DFT results

r²SCAN predicts that monoclinic Pd2GaSb in P21/c, No. 14 has a density of 9.38 g/cm3, an E_hull (compound itself excluded from the hull) of 33 meV/atom, an energy of cohesion of 3.91 eV/atom and a DOS at the Fermi level of 0.29 per eV per atom.